First-principles data

At the vdW-DF3-opt2 level, Y at the Ca position (Y<sub>Ca</sub>) in BaCaS<sub>2</sub> in P6<sub>3</sub>/mmc, #194 (sublattice concentration 1/8) shows a substitution energy of 0.1 eV. At the LAK level, a neutral Zr vacancy defect (Vac<sub>Zr</sub>) in ZrSc<sub>3</sub>N<sub>4</sub> in Pm-3m, #221 (32 atoms/cell) shows an average DOS within approximately ±0.4 eV of the Fermi level of 0.009 states/eV per atom. According to HSE06, Li at the Au position (Li<sub>Au</sub>) (7-fold site) in Au<sub>3</sub>Sn<sub>2</sub>Sb<sub>2</sub> in C2/m, #12 (sublattice concentration 1/12) has an average DOS within approximately ±0.4 eV of the Fermi level of 0.354 states/eV per atom. At the PBEsol level, Ag at the Hg position (Ag<sub>Hg</sub>) (site 2 of 3) in Hg<sub>3</sub>Zn<sub>2</sub>Se<sub>5</sub> in Cm, #8 (sublattice concentration 1/9) shows a computed electronic gap between occupied and empty levels of 0.000 eV.